First-principles data

| Crystal | Space group | Case | Theory | Remark | Surface energy σ [J/m^2] |
|---|---|---|---|---|---|
| (100)-oriented monoclinic CsRbSb2S4 surface | C2 | 11.8 Å film | optPBE-vdW | doubtful: it includes the strain energy of another functional's geometry | 0.31 |
| (001)-oriented orthorhombic Pd6Au5In surface | Immm | 6.2 Å film | PET-OMat-S (machine-learned potential) | - | 1.14 |
| (001)-oriented monoclinic nickel metavanadate surface | C2/c | 5.3 Å film | mBEEF | doubtful: it includes the strain energy of another functional's geometry | 0.65 |
| Y2Sb | P4/nmm | (101) surface, 11.7 Å film | DFT-LDA | doubtful: it includes the strain energy of another functional's geometry | 1.41 |
| wolframite-type GaTaO4 | P2/c | (001) surface, 9.9 Å film | HSE | - | 1.44 |
| Zr8C3N2 | C2/m | (110) surface, 11.1 Å film | HSE | doubtful: it includes the strain energy of another functional's geometry | 2.22 |
| (11-20)-oriented hexagonal KZnP surface | P-6m2 | 6.0 Å film | GGA-PBEsol | - | 0.62 |
| (010)-oriented orthorhombic Cu2ZnGeS2Se2 surface | Pmn2_1 | 13.2 Å film | DFT-LDA | doubtful: it includes the strain energy of another functional's geometry | 0.32 |
| (100)-oriented tetragonal Sc2Mn2CSi2 surface | I4/mmm | 5.7 Å film | r²SCAN | - | 1.60 |
| (001)-oriented orthorhombic ScZrZn3 surface | Cmcm | 8.5 Å film | PET-OMat-S (machine-learned potential) | - | 1.36 |
| (001)-oriented tetragonal AgIn4 surface | I4/m | 9.8 Å film | r²SCAN | doubtful: the cells may differ in a second way, such as a distortion that only some of them made, so their differences needn't come from the stated change | 0.27 |
| (11-20)-oriented trigonal MnNi3Ga2 surface | P-3m1 | 8.1 Å film | r²SCAN | - | 1.53 |
| (100)-oriented monoclinic Pd5Te2 surface | C2/m | 12.4 Å film | r²SCAN | doubtful: the cells may differ in a second way, such as a distortion that only some of them made, so their differences needn't come from the stated change | 1.03 |
| (100)-oriented monoclinic NaAgF2 surface | C2/m | 10.9 Å film | GGA-PBEsol | - | 0.20 |
| (100)-oriented monoclinic La4GaSb surface | C2/c | 12.3 Å film | BLYP | - | 0.79 |
| (10-10)-oriented hexagonal Au5Ag surface | P-62m | 17.2 Å film | r²SCAN | - | 1.07 |